{"compound": "amorphous indium gallium oxide with an atomic In:Ga ratio of 1:2", "system": "In atom (bonded to 5 O; 3.95 Å from the defect) at an O vacancy (charge +2; the missing O was bonded to 2 In and 2 Ga; nearest metals In at 2.0 Å, Ga at 2.3 Å, Ga at 2.4 Å, In at 2.5 Å and In at 3.5 Å)", "method": "r2SCAN meta-GGA", "remark": "not checked against measurements; a learned potential made the glass; without the cell's charged background, about 0.2 eV higher per unit of positive charge; with the core hole its sign may differ", "initial-state chemical shift of the In 1s binding energy from its mean in the defect-free film [eV]": 0.17, "initial-state In 1s core-level shift (CLS) from the same atom's binding energy in the pristine structure [eV]": 0.06}
{"compound": "amorphous InGaZnO4 with 6.9 OH per nm²", "system": "band of the Ga-O stretch of O bonded to Ga, Hf, In and Zn (mixed with the Zn-O stretch of O bonded to Ga, Hf, In and Zn; one mode per cell) at the reacting site after the step O-HfCl3* + H2O → O-HfCl2(OH)* + HCl (earlier: HfCl4 binds at O-H and loses Cl as HCl), 1.2 nm² cell", "method": "rev-vdW-DF2", "remark": "one small patch, and a learned potential made the glass; other bonds also changed, which the equation doesn't show; the product may have lower forms", "mean length of the bonds involved in the stretch [angstrom]": 1.947}
{"compound": "rhombohedral MoS₂", "system": "substitutional Zn on the Mo site (ZnMo)", "method": "HSE06 hybrid DFT", "remark": "a charge may not be stable", "triple acceptor level (2−/3−) below E_c [eV]": 0.01}
{"compound": "4H-SiC", "system": "substitutional B on the Si site paired with substitutional Mg on the Si site (BSi–MgSi), 4H polytype, charge -1, C1 symmetry, local vibrational mode: the 2nd highest of 3, in a phonon gap", "method": "RPBE at r2SCAN's lattice", "remark": "its lab check passed, but had no case like this; the ground state's spin is unsure", "harm. freq. [1/cm]": 690}